Calculated properties

The reaction Ru(chd)(CO)3 → Ru(chd)(CO)2* + CO* (Ru(chd)(CO)3 = tricarbonyl(1,3-cyclohexadiene)ruthenium) on bare Mo(110) surface (at a gas pressure of 10 Pa, in a 1.12 nm² simulation cell) was studied in transition-state theory on r2SCAN+rVV10 (remark: this method missed its lab check on sticking probabilities; the product can fall back, so it assumes a further step that takes 1 s), where its log10(r_net / s⁻¹) per site at 150 °C, competing reactions neglected equals 3.0, its log10(r_net / s⁻¹) per site at 250 °C, competing reactions neglected equals 2.5, its log10(r_net / s⁻¹) per site at 350 °C, competing reactions neglected equals 2.2 and its log10(r_net / s⁻¹) per site at 450 °C, competing reactions neglected equals 2.0.
HCHO on Cu(111) was studied in RPBE//rev-vdW-DF2 (remark: the same calculation in rev-vdW-DF2 missed its lab check), where its chemisorption or physisorption energy (negative if bound) equals 0.42 eV and its formation energy taking CH4(g), H2O(g) and H2(g) as reference states equals 2.79 eV.
Within DFT-HSE06, substitutional palladium in cubic diamond (carbon) (charge state +1, 1 unpaired electron) (remark: rough, as its spin state depends on the k-points) is found to have a Pd–C distance to the 4 nearest C neighbors of 1.84 Å and a k_stretch(Pd–C) for the 4 nearest C atoms of 27.3 eV/Å².
The etch step (*NH)(*O)2SiF + HF(g) + H2O(g) → (*NH)(*O)SiF2 + *OH + H2O(g) (HF breaking the Si-O back bond, with H2O as the proton's relay; NH in place of one of the site's O neighbours) on (101) surface of α-cristobalite SiO2 with a single-silanol density of 4.9 nm⁻² (1.63 nm² surface cell) was studied in r2SCAN+rVV10 (remark: this method missed its lab check on barriers; a better way to the gas may need less), where its overall energy barrier (largest increase from any state to a subsequent one, including desorption) equals 1.42 eV.
the Σ11 (113)[1-10] symmetric tilt grain boundary in fluorite NiSi2 was studied in RPBE (remark: not checked against measurements), where its work of separation (W_sep) equals 1.62 J/m2.
Within r2SCAN+rVV10, one Re atom on free-standing monolayer 1H-MoS2 with a vacancy of one Mo and three of its S neighbours (cut from the upper face) (remark: this method missed its lab check) is found to have an energy change on moving one Re atom from the bulk to its most stable site of -0.33 eV and a ΔE at the most stable site, relative to an adatom on the defect-free sheet of -6.59 eV.
the gas-phase silylation reaction WF6 + SiH4 → W(SiH3)F5 + HF was studied in ωB97X-D3(BJ), where its entropy of activation at 298 K and 1 bar (singlet pathway, from separated reactants) equals -126.1 J/(mol K) and its change in zero-point energy on going from the free reactants to the singlet transition state equals 1.3 kJ/mol.
Within DFT-r2SCAN, an O atom (bonded to 2 In and 1 Zn; 2.95 Å from the defect) at interstitial H (charge +1; as a hydroxyl; nearest metals Ga at 2.4 Å, Zn at 2.6 Å, Ga at 3.2 Å, In at 3.2 Å and Ga at 3.4 Å) in InGaZnO4 in a low-density amorphous state at 4.75 g/cm³ (remark: such values missed their lab check; a learned potential made the glass; includes a lasting rearrangement of the glass) is found to have a ¹⁷O quadrupolar coupling constant C_Q of 4.37 MHz and a quadrupolar asymmetry of 0.44.
an individual Ti atom on an uncovered GaN(10-10) substrate was studied in rev-vdW-DF2 (remark: the same calculation in r2SCAN+rVV10 missed its lab check on metal adatoms; the adatom is metastable, as it's lower once it enters or rearranges the surface), where its energy of adsorption from the free atom (negative for stable adsorption) equals -4.852 eV.
Within PBE0-D3(BJ)/SMD//B3LYP-D4, the aqueous cleavage of the Si-O bond of Si(OH)2-O in the ring Si(OH)2O(SiH2O)3 (a cluster model of SiO2) by H3PO4 (with 3 extra explicit water molecules and 1 M etchant, via an associative route) (remark: this method missed its lab check) is found to have a ΔG‡ at 25 °C (maximum rise in G from the reactants or any prior minimum) of 72.0 kJ/mol and a per-bond log10 TST rate (rate in s⁻¹) for 1 M etchant at T = 25 °C of 0.2.
The reaction SiH2Cl* → SiH2* + Cl* (decomposition of an adsorbed fragment; the group's Cl moves to a surface Si atom that is three or more bonds from its site, and its Si atom bonds to a surface Si atom that is two bonds from its site) at the two atoms of one dimer (Si-SiH2Cl and Si-Cl) on otherwise clean Si(001)-2×1, with one Ge atom just under the site (2.36 nm² cell) was studied in r2SCAN+rVV10, where its zero-point correction to the activation barrier equals -0.02 eV.
gaseous Mo(NtBu)Cl (name: (tert-butylimido)chloromolybdenum) was studied in ωB97M-V without VV10//ωB97X-D3(BJ) (remark: not checked against measurements), where its electronic contribution to the mean static polarizability equals 18.3 Å^3.
Within binary-encounter-Bethe (BEB) theory on Hartree-Fock orbitals with an ωB97M-V threshold, gaseous GeMe3(OH) (name: hydroxytrimethylgermane) (remark: not checked against measurements) is found to have a total electron ionization cross section at 10 eV of 0.00805 Å², a total electron ionization cross section at 12 eV of 0.340 Å², a total electron ionization cross section at 15 eV of 1.24 Å², a total electron ionization cross section at 20 eV of 4.34 Å², a total electron ionization cross section at 30 eV of 8.90 Å² and a total electron ionization cross section at 50 eV of 12.7 Å².
A Zn atom (bonded to 4 O; 3.81 Å from the defect) at an O vacancy (charge +2; the missing O was bonded to 1 In, 1 Ga and 2 Zn; nearest metals Zn at 2.0 Å, Ga at 2.1 Å, In at 2.3 Å, Zn at 2.8 Å and Zn at 3.0 Å) in amorphous oxide with a metal composition of In:Ga:Zn = 5:1:6 was studied in LAK on r2SCAN geometries (remark: such values missed their lab check; a learned potential made the glass; the sign means little, as η is near 1), where its C_Q (e²qQ/h) of ⁶⁷Zn equals -21.8 MHz.
The initial uptake of MoCl5 after the inhibitor trimethoxy(propyl)silane (100 Pa; a layer with a one-molecule gap in each cell wherever it stays) on clean Ru(0001) compared with amorphous SiO2 with an OH density of 4.1 nm⁻² (partial pressure of the precursor: 10 Pa) was studied in transition-state theory on rev-vdW-DF2//r2SCAN+rVV10 (no better than guessing on published processes) (remark: this method missed its lab check on sticking probabilities; first steps on ideal surfaces, not a film's selectivity; one patch of a glass that a learned potential made; the slab has a lower form; this approach missed its lab check on selectivity; uptake on Ru(0001) may be too high; uptake on SiO2 may be too low), where its decadic logarithm of the uptake rate ratio r(Ru(0001))/r(SiO2) at 250 °C equals 2.0, its decadic logarithm of the uptake rate ratio r(Ru(0001))/r(SiO2) at 400 °C equals 2.5 and its decadic logarithm of the uptake rate ratio r(Ru(0001))/r(SiO2) at 550 °C equals 2.8.
Within DFT-HSE06, interstitial B in diamond cubic Si (Fd-3m) (remark: a lower state may be missing; a further charge may be stable; this method missed its lab check) is found to have a minimum stable charge state of -1 e.
Within r2SCAN+rVV10//rev-vdW-DF2, rhombohedral scandium monochloride (ScCl) (R-3m, no. 166) (remark: open d shells are described poorly without a U; only collinear orders in a small cell were searched) is found to have a net moment m per formula unit of 0.84 Bohr magnetons and a maximum atomic magnetic moment μ_max of 0.78 Bohr magnetons.
CH3CHCH2 adsorbed on the Si-terminated CoSi2(111) surface was studied in detailed balance with unit sticking on r2SCAN+rVV10//rev-vdW-DF2 (remark: the same calculation in rev-vdW-DF2 missed its lab check on binding energies), where its log10 of the desorption rate constant in s⁻¹ at 200 °C equals 8.1, its log10 of the desorption rate constant in s⁻¹ at 300 °C equals 9.7 and its log10 of the desorption rate constant in s⁻¹ at 400 °C equals 10.8.
A vacancy–nitrogen defect pair (V_O–N_O) in zircon-type hafnium silicate (charge +2, spin 1/2, about Cs symmetry, nucleus: Hf with 6 O at 2.04 to 2.32 Å and 1 N at 2.20 Å, 2.2 Å from the atom with the most spin) was studied in PBEsol on HSE06 geometries (remark: the isotropic part lacks core polarization), where its Hf-177 isotropic HFCC equals -21.4 MHz and its ¹⁷⁷Hf anisotropic hyperfine parameter b (A∥ = a + 2b) equals -1.07 MHz.
Within r2SCAN+rVV10, hydroxylated anatase TiO2(001), with 4.7 terminal OH per nm², after replacing 1.6 OH per nm² by F (1.28 nm² cell) (remark: a rebuilt layer, which a real surface needn't reach) is found to have a ⟨q_Bader⟩, added F, CN_Ti = 1 of -0.67 e and a mean F-Ti bond length for added fluorine bonded to 1 Ti of 1.805 Å.
gaseous ZnMe(iBu)⁺ (doublet, cation of: isobutyl(methyl)zinc) was studied in ωB97X-D3(BJ), where its Hirshfeld charge q(Zn) equals 0.60 e, its Hirshfeld charge of the methyl ligand equals 0.01 e, its Hirshfeld charge on the isobutyl ligand equals 0.39 e, its Hirshfeld spin density on Zn equals 0.10, its Hirshfeld spin on the Me ligand equals 0.21 and its Hirshfeld spin population on the isobutyl ligand equals 0.69.
The reaction CoCp(CO)2 → Co(C5H5)(CO)* + CO* (CoCp(CO)2 = dicarbonyl(cyclopentadienyl)cobalt) at a full inhibitor layer of acetylacetone (enol) (bound by Hacac → C5H7O2* + ½ H2; 2.5 per nm²), less one molecule per cell, on bare Ru(0001) surface (at a gas pressure of 10 Pa, in a 1.57 nm² simulation cell) was studied in transition-state theory on optB88-vdW//r2SCAN+rVV10 (remark: not checked against measurements; from a constrained structure, not a true saddle; its electronic state is in doubt; with estimated vibrations), where its decadic logarithm of the reverse reaction rate constant, k in s⁻¹, at 250 °C equals 9.8.
Within CCSD(T)//ωB97X-D3(BJ), the electron-induced dipolar dissociation of gaseous OsO2F2 into O⁻ and OsOF2⁺ (remark: not checked against measurements; some of this molecule's thresholds have a large triples correction) is found to have a thermochemical reaction threshold ΔE(0 K) of 13.19 eV.
an adlayer of atomic W on W(110) (1.14 nm² cell) was studied in r2SCAN+rVV10//rev-vdW-DF2 (remark: not checked against measurements), where its average formation energy per adsorbate with respect to solid W, 0.9 adsorbates/nm² equals 1.36 eV and its average formation energy per adsorbate with respect to solid W, 14.1 adsorbates/nm² equals 0.01 eV.